## a free-standing (010) film of 7 cation layers cut from polar orthorhombic (Pca21) HfO2, polar axis c, bare
HSE06 on r²SCAN+rVV10 geometries results
remark: not checked against measurements; the k-mesh can miss a band edge
ionisation potential referenced to the higher of the two faces' vacuum levels: 8.16 eV
surface ionization potential on the side where the vacuum level lies lower: 7.92 eV
electron affinity (E_vac − EC), higher-E_vac face: 2.76 eV
χ (surface with lower E_vac): 2.52 eV
calculated energy band gap (counting any surface states): 5.40 eV